Sc3RuCo2Sn3 intermetallic (P-62m, hexagonal), As_{Sn} center, 1 in 9 | r²SCAN | average DOS within approximately ±0.4 eV of the Fermi level 0.568 states/eV per atom | spin polarization P close to the Fermi level -25.91 % | total magnetization of the cell 3.1 μ_B | largest atomic spin magnetic moment 1.358 μ_B
Li3LaNb4O12 (lithium lanthanum niobium oxide) (Im-3, cubic), Zn_{Li} center, 1 in 6 | r²SCAN+SOC | average DOS within approximately ±0.4 eV of the Fermi level 0.239 states/eV per atom
YPdGa2Al4 intermetallic (P4/mmm, tetragonal), V_{Pd}^{×} center, 32-atom cell | HSE | average DOS within approximately ±0.4 eV of the Fermi level 0.191 states/eV per atom
Sr3Ti2AlO9 (strontium titanium aluminum oxide) (P-3m1, trigonal), Hf_{Ti} center, 1 in 6 | r²SCAN | average DOS within approximately ±0.4 eV of the Fermi level 0.380 states/eV per atom
LaCoAs2 (P4/nmm) | GGA-PBEsol | average DOS within approximately ±0.4 eV of the Fermi level 0.665 states/eV per atom | spin polarization P close to the Fermi level 11.85 % | largest atomic spin magnetic moment 0.342 μ_B
Ga6N5Sb (Pm, monoclinic), V_{Ga}^{×} center (site 4 of 6), 24-atom cell | GGA-PBEsol | average DOS within approximately ±0.4 eV of the Fermi level 0.289 states/eV per atom
LaYZnAl intermetallic (F-43m, cubic), V_{La}^{×} center, 32-atom cell | r²SCAN | average DOS within approximately ±0.4 eV of the Fermi level 0.715 states/eV per atom
B2 YIn (Pm-3m), Zr substituting for Y, 1 in 16 | HSE | average DOS within approximately ±0.4 eV of the Fermi level 0.482 states/eV per atom